{"formula": "MnHfP", "sg": "Pnma, No. 62", "xc": "DFT-PBE", "calculated density [g/cc]": 10.24, "signed distance to the hull of all other phases (positive above) [meV/atom]": -99, "atomisation energy per atom [eV per atom]": 5.60, "electronic density of states at the Fermi level N(EF) [per eV per atom]": 0.38}